polar orthorhombic (Pca21) ZrO2 with Ni on 6.25% of the cation sites and compensating vacancies on 3.12% of the O sites, stress-free, one quasi-random Zr30Ni2O62 cell, uniform polarization reversal with the polar and spacer layers swapping roles | HSE06 on r2SCAN+rVV10 geometries | theoretical bandgap energy (at the transition state): 4.40 eV
wurtzite Al0.83Sc0.17N with Ga on 16.7% of the cation sites, stress-free, one quasi-random Al32Sc8Ga8N48 cell, uniform polarization reversal through the layered hexagonal structure | HSE06 on r2SCAN+rVV10 geometries | theoretical bandgap energy (at the transition state): 3.56 eV
P21/c monoclinic phase of Hf0.5Zr0.5O2 with Y dopants on 9.38% of cation sites and P co-dopants on 9.38%, zero pressure, one Hf13Zr13Y3P3O64 SQS | GGA-PBEsol (remark: not checked against measurements; a more distorted form of the stress-free monoclinic phase is lower) | theoretical bandgap energy (counting any defect levels): 3.63 eV
wurtzite-type Al0.67Sc0.33N with calcium substituted on 2.08% and silicon on 2.08% of the cation sites, zero pressure, one Al30Sc16SiCaN48 SQS | HSE (remark: this method missed its lab check) | theoretical bandgap energy (counting any defect levels): 4.72 eV
perovskite-type SrTiO3 in which barium replaces 1 of the strontium atoms in 4 formula units, stress-free, space group Pm | DD-PBE0 on r2SCAN+rVV10 geometries (remark: not checked against measurements; a lower form of the perovskite cell exists) | theoretical bandgap energy: 3.43 eV
calcium and germanium co-doped zinc blende AlN, 8.33 at.% Ca and 8.33 at.% Ge on the cation sublattice, zero pressure, one Al40Ca4Ge4N48 SQS | HSE06 on r2SCAN+rVV10 geometries (remark: this method missed its lab check) | theoretical bandgap energy (counting any defect levels): 3.45 eV
ZrO2:Ce (Pca2₁, Ce on 6.25% of cation sites), (111) film, ε_xx = ε_yy = +3%, single SQS cell (Zr30Ce2O64) | DFT-LDA (remark: not checked against measurements) | theoretical bandgap energy (counting any defect levels): 2.07 eV
polar orthorhombic (Pca21) ZrO2 with Y on 6.25% of the cation sites, Ce on 3.12% of the cation sites and compensating vacancies on 1.56% of the O sites, stress-free, one quasi-random Zr29Y2CeO63 cell, uniform polarization reversal with oxygen crossing the cation planes, through Pbcm | HSE06 on r2SCAN+rVV10 geometries | theoretical bandgap energy (at the transition state): 3.46 eV